Simulation summary

EuIr$_{4}$B$_{4}$ in P4$_{2}$/n, no. 86, (100)-oriented surface by r²SCAN -> adsorption energy of intact CH$_{4}$ (r²SCAN) -0.28 eV
MgZnSn$_{2}$As$_{4}$ in I$\bar{4}$, no. 82, (110)-oriented surface by r²SCAN -> adsorption energy of intact CH$_{4}$ (r²SCAN) -0.06 eV
Hf$_{2}$Ir$_{2}$SnTe in P$\bar{4}$m2, no. 115, (112)-oriented surface by r²SCAN -> adsorption energy of intact CH$_{4}$ (r²SCAN) -0.31 eV
Pd$_{11}$Se$_{10}$ in P4/mmm, no. 123, (110)-oriented surface by r²SCAN -> adsorption energy of intact CH$_{4}$ (r²SCAN) -0.15 eV
Rh$_{3}$GaAs$_{2}$ in Pnma, no. 62, (031)-oriented surface by r²SCAN -> adsorption energy of intact CH$_{4}$ (r²SCAN) -0.08 eV
Hf$_{2}$Nb$_{3}$Si$_{4}$ in Pnma, no. 62, (101)-oriented surface by r²SCAN -> adsorption energy of intact CH$_{4}$ (r²SCAN) -0.29 eV
HfGa2Al in I-4m2, (112) surface by r²SCAN -> adsorption energy of intact CH$_{4}$ (r²SCAN) -0.15 eV
LuIr2B2 in I4/mmm, (001) surface by r²SCAN -> adsorption energy of intact CH$_{4}$ (r²SCAN) -0.09 eV
HoCoC in P4$_{2}$/mmc, no. 131, (101)-oriented surface by r²SCAN -> adsorption energy of intact CH$_{4}$ (r²SCAN) -0.30 eV
SrNiIrGaGe in P4/nmm, no. 129, (001)-oriented surface by r²SCAN -> adsorption energy of intact CH$_{4}$ (r²SCAN) -0.08 eV
Pd$_{4}$Te in P$\bar{4}$2$_{1}$c, no. 114, (102)-oriented surface by r²SCAN -> adsorption energy of intact CH$_{4}$ (r²SCAN) -0.23 eV
AcNiIrInGa in P4/nmm, no. 129, (001)-oriented surface by r²SCAN -> adsorption energy of intact CH$_{4}$ (r²SCAN) -0.18 eV
HfTi$_{2}$O$_{6}$ in Pbcn, no. 60, (110)-oriented surface by r²SCAN -> adsorption energy of intact CH$_{4}$ (r²SCAN) -0.29 eV
Pd8Te in I4/mmm, (301) surface by r²SCAN -> adsorption energy of intact CH$_{4}$ (r²SCAN) -0.11 eV
ScNiGe in Pnma, (101) surface by r²SCAN -> adsorption energy of intact CH$_{4}$ (r²SCAN) -0.24 eV
Rh$_{5}$Ge$_{3}$ in Pbam, no. 55, (100)-oriented surface by r²SCAN -> adsorption energy of intact CH$_{4}$ (r²SCAN) -0.34 eV